{"compound": "monoclinic Sc₃MoN₄ (scandium molybdenum nitride)", "space_group": "P2/c", "method": "GGA-PBEsol", "density of states within about 0.4 eV of the Fermi level [states/eV per atom]": 0.205}
{"compound": "triclinic Sn₂Ge₂SSe₇", "space_group": "P1", "system": "In-on-Ge substitution (next to 6 Se), 1/4 substitution", "method": "rVV10", "remark": "doubtful: it relaxed to a cell whose proportions differ from the given one's by over 8%", "density of states within about 0.4 eV of the Fermi level [states/eV per atom]": 0.500}
{"compound": "cubic Sc-Mo-Cr compound ScMoCr₄", "space_group": "F4̄3m", "method": "HSE", "density of states within about 0.4 eV of the Fermi level [states/eV per atom]": 0.432, "shear modulus (Hill average) [GPa]": 70.19, "Young's modulus (Hill average) [GPa]": 191.4, "elastic constant C11 [GPa]": 295.0, "elastic constant C12 [GPa]": 202.5, "elastic constant C44 [GPa]": 92.84}
{"compound": "trigonal Pt₂AgTe₃ (platinum silver telluride)", "space_group": "P3̄m1", "method": "HSE", "density of states within about 0.4 eV of the Fermi level [states/eV per atom]": 0.195}
{"compound": "tetragonal Mg-Ag-In compound Mg₃AgIn₁₂", "space_group": "P4/mmm", "system": "neutral N interstitial defect, supercell of 32 atoms", "method": "GGA-PBEsol", "density of states within about 0.4 eV of the Fermi level [states/eV per atom]": 0.405}
{"compound": "tetragonal Rh-Co-Al compound Rh₃CoAl₄", "space_group": "P4/mmm", "system": "neutral Al vacancy (8-fold site), supercell of 32 atoms", "method": "HSE", "density of states within about 0.4 eV of the Fermi level [states/eV per atom]": 0.180, "spin polarisation near the Fermi level [%]": 13.34, "net spin moment of the cell [μB]": 2.67, "largest spin moment on one atom [μB]": 1.220}
{"compound": "hexagonal BaRuO₃ (barium ruthenium oxide)", "space_group": "P6₃mc", "system": "F-on-O substitution, with 16.7% fluorine", "method": "GGA-PBEsol", "density of states within about 0.4 eV of the Fermi level [states/eV per atom]": 0.531}
{"compound": "hexagonal Y₃Sc₃RhPbSi", "space_group": "P6̄", "method": "HSE", "remark": "doubtful: the average over energy may be far from the value at the Fermi level itself, and can even change the other way", "density of states within about 0.4 eV of the Fermi level [states/eV per atom]": 0.743}
{"compound": "rhombohedral Pt₆Al₈Si (platinum aluminum silicide)", "space_group": "R3̄", "method": "MS-B86bl", "density of states within about 0.4 eV of the Fermi level [states/eV per atom]": 0.180}
{"compound": "Sc2Pd2Sn", "space_group": "P4/mbm", "method": "GGA-PBEsol", "density of states within about 0.4 eV of the Fermi level [states/eV per atom]": 0.570}
{"compound": "tetragonal CaPdRhGe₂ (calcium palladium rhodium germanide)", "space_group": "I4̄m2", "method": "r²SCAN", "density of states within about 0.4 eV of the Fermi level [states/eV per atom]": 0.509}
{"compound": "trigonal Co-Al compound CoAl₃", "space_group": "P3̄m1", "system": "neutral Al vacancy (3-fold site), supercell of 36 atoms", "method": "HSE", "remark": "doubtful: the run may have ended in a false, metastable or unconverged electronic or spin state", "density of states within about 0.4 eV of the Fermi level [states/eV per atom]": 0.315, "spin polarisation near the Fermi level [%]": -11.49, "net spin moment of the cell [μB]": 11.07, "largest spin moment on one atom [μB]": 1.743}
{"compound": "tetragonal Ba-Ag-Zn compound Ba₂AgZn₇", "space_group": "P4̄m2", "system": "Au-on-Zn substitution (site 3 of 5), 1/28 substitution", "method": "r2SCAN+D4", "density of states within about 0.4 eV of the Fermi level [states/eV per atom]": 0.572}
{"compound": "W6Si3CN2", "space_group": "P2", "method": "rev-vdW-DF2", "density of states within about 0.4 eV of the Fermi level [states/eV per atom]": 0.412}
{"compound": "PdCuZn2", "space_group": "P4/mmm", "system": "neutral Cu-on-Zn antisite, 32-atom cell", "method": "rev-vdW-DF2", "density of states within about 0.4 eV of the Fermi level [states/eV per atom]": 0.333}
{"compound": "tetragonal Nb-Au compound NbAu₃", "space_group": "P4/mmm", "system": "Ag-on-Au substitution (next to 8 Au and 4 Nb), 1/24 substitution", "method": "HSE", "density of states within about 0.4 eV of the Fermi level [states/eV per atom]": 0.451}
{"compound": "tetragonal Ti-Mo-Al compound Ti₄Mo₃Al₉", "space_group": "P4/mmm", "system": "W-on-Ti substitution (site 2 of 3), 1/8 substitution", "method": "GGA-PBEsol", "density of states within about 0.4 eV of the Fermi level [states/eV per atom]": 0.614}
{"compound": "RuNi4Al5", "space_group": "P4/m", "system": "neutral Al vacancy (14-fold site), 30-atom cell", "method": "TM", "density of states within about 0.4 eV of the Fermi level [states/eV per atom]": 0.483}
{"compound": "tetragonal Mn-Co-Fe-Ni compound MnCo₃Fe₆Ni₆", "space_group": "I4mm", "method": "HSE03", "density of states within about 0.4 eV of the Fermi level [states/eV per atom]": 0.374, "spin polarisation near the Fermi level [%]": -40.41, "largest spin moment on one atom [μB]": 3.823}
{"compound": "Ti3Si", "space_group": "Cmcm", "system": "Al substituting for Si, 1 in 8", "method": "WC", "density of states within about 0.4 eV of the Fermi level [states/eV per atom]": 1.015}
{"compound": "cubic Ag-Sn compound Ag₇Sn", "space_group": "Fm3̄m", "method": "rev-vdW-DF2", "remark": "doubtful", "density of states within about 0.4 eV of the Fermi level [states/eV per atom]": 0.295}
{"compound": "Zr5Pb3Te", "space_group": "P63/mcm", "system": "neutral Zr vacancy (7-fold site), 36-atom cell", "method": "GGA-PBEsol", "density of states within about 0.4 eV of the Fermi level [states/eV per atom]": 0.550}
{"compound": "Ti2MoC2Si", "space_group": "P63mc", "method": "HSE", "density of states within about 0.4 eV of the Fermi level [states/eV per atom]": 0.256}
{"compound": "trigonal Y-Rh-Al-Sn compound Y₃RhAl₃Sn₂", "space_group": "P31m", "system": "neutral interstitial Y, supercell of 27 atoms", "method": "GGA-PBEsol", "remark": "doubtful: a label or description may not fit the structure that was computed", "density of states within about 0.4 eV of the Fermi level [states/eV per atom]": 0.500}
{"compound": "trigonal Hf₅Si₃ (hafnium silicide)", "space_group": "P3̄1m", "system": "Sr-on-Hf substitution (15-fold site), 1/30 substitution", "method": "r²SCAN", "density of states within about 0.4 eV of the Fermi level [states/eV per atom]": 0.461}
{"compound": "trigonal Co-Ni-Ga compound CoNi₂Ga₆", "space_group": "P3̄m1", "system": "Au-on-Ni substitution, 1/8 substitution", "method": "HSE", "density of states within about 0.4 eV of the Fermi level [states/eV per atom]": 0.387}
{"compound": "orthorhombic Ga₅NAs₄", "space_group": "Imm2", "system": "neutral As vacancy (site 1 of 2), supercell of 30 atoms", "method": "r2SCAN+SOC", "density of states within about 0.4 eV of the Fermi level [states/eV per atom]": 0.159}
{"compound": "Nb4MoCN4", "space_group": "P3m1", "system": "neutral Mo vacancy, 40-atom cell", "method": "rev-vdW-DF2", "density of states within about 0.4 eV of the Fermi level [states/eV per atom]": 0.304}
{"compound": "Ba3Ti2S7", "space_group": "I4/mmm", "system": "Cl substituting for S (site 3 of 3), 1 in 14", "method": "GGA-PBEsol", "density of states within about 0.4 eV of the Fermi level [states/eV per atom]": 0.253}
{"compound": "orthorhombic Y-Ir-Ga compound YIrGa", "space_group": "Pnma", "method": "r2SCAN+SOC", "density of states within about 0.4 eV of the Fermi level [states/eV per atom]": 0.571}
{"compound": "orthorhombic La-Rh-Zn compound La₂RhZn₃", "space_group": "Pmm2", "system": "Cu-on-Rh substitution, 1/4 substitution", "method": "r²SCAN", "density of states within about 0.4 eV of the Fermi level [states/eV per atom]": 0.726}
{"compound": "cubic MgRh₂Si (magnesium rhodium silicide)", "space_group": "Fm3̄m", "system": "neutral Rh vacancy, supercell of 32 atoms", "method": "SCAN", "density of states within about 0.4 eV of the Fermi level [states/eV per atom]": 0.281}